DFT results

crystal & system & theory & remark & result \\
\hline
Si(100)-(2×1) with two F atoms per dimer, one at each end & surface F atom (bonded to Si, and to Al of the adsorbate; 0.1 Å above the adsorbate-free surface's top heavy atom) beside intact adsorbed AlMe2Cl, adsorbed at a surface density of 0.85 × 10¹⁴ per cm² & HSE06 ΔSCF on r2SCAN+rVV10 geometries & its lab check passed, but had no case like this; at best metastable, as a reacted form is lower & EB(F 1s) (adsorbate-free surface E_vac = 0, calibrated to one experimental line) 692.99 eV \\
clean m-HfO2(001) & F atom (bonded to 2 Hf of the surface) of reacted SiF4 (split into F3Si (on Hf and O) and F (on Hf)), adsorbed at a surface density of 0.95 × 10¹⁴ per cm² & r2SCAN ΔSCF on r2SCAN+rVV10 geometries & its lab check passed, but had no case like this; the surface is metastable, as it has a lower form; other products may be lower & EB(F 1s) (adsorbate-free surface E_vac = 0, calibrated to one experimental line) 690.60 eV \\
O-covered W(110) (0.50 ML, threefold sites, 2×1) & F atom (bonded to 3 W of the surface) of reacted MoF6 (split into F5Mo (on O and W) and F (on W)), adsorbed at a surface density of 0.88 × 10¹⁴ per cm² & RPBE ΔSCF on r2SCAN+rVV10 geometries & its lab check passed, but had no case like this; other products may be lower & F 1s core-level binding energy (CLBE, Fermi-level reference, aligned to one measured peak) 684.72 eV \\
fluorinated wurtzite ZnO(10-10) with 11.9 F per nm² & F atom (bonded to Mo, and to 2 Zn of the surface) of intact adsorbed MoF6, adsorbed at a surface density of 0.75 × 10¹⁴ per cm² & PBEsol ΔSCF on r2SCAN+rVV10 geometries & its lab check passed, but had no case like this; the surface is metastable, as it has a lower form; partly dissociated, with a bond stretched by over 18%; at best metastable, as a reacted form is lower; a bond of the surface opens & EB(F 1s) (adsorbate-free surface E_vac = 0, calibrated to one experimental line) 691.99 eV \\
AlN(0001) with 0.75 F per top-layer Al atom & surface F atom (bonded to Al; 0.1 Å below the adsorbate-free surface's top heavy atom; one of 4 alike) beside intact adsorbed TiCl4, adsorbed at a surface density of 1.00 × 10¹⁴ per cm² & PBEsol ΔSCF on r2SCAN+rVV10 geometries & its lab check passed, but had no case like this; the slab has an unscreened polarization field; the slab's own field lowers the top's lines by roughly 0.55 eV against the substrate's; a bond of the surface opens & EB(F 1s) (adsorbate-free surface E_vac = 0, calibrated to one experimental line) 690.00 eV \\
adsorbate-free Ta(110) & F atom (bonded to 3 Ta of the surface; one of 5 alike) of reacted SF6 (split into FS (on Ta) and 5 × F (on Ta)), adsorbed at a surface density of 0.81 × 10¹⁴ per cm² & r2SCAN ΔSCF on r2SCAN+rVV10 geometries & its lab check passed, but had no case like this; other products may be lower & F 1s core-level binding energy (CLBE, Fermi-level reference, aligned to one measured peak) 685.49 eV \\